According to HSE06+SOC, the interface of Ga0.75Al0.25N with Ga0.875Al0.125N, coherently strained to (0001)-oriented GaN (remark: this method failed a lab check: barrier for holes) has a valence band offset (Ga0.75Al0.25N relative to Ga0.875Al0.125N) of -0.076 eV.

According to r²SCAN, the crystalline ZrAlN2/amorphous HfO2 interface, interfacial oxygen 2 nm⁻² (remark: a learned potential made the glass) has a vacuum WF of the gate electrode with the dielectric removed of 4.477 eV and an ideal work of separation with unrelaxed surfaces of 4.444 J m⁻².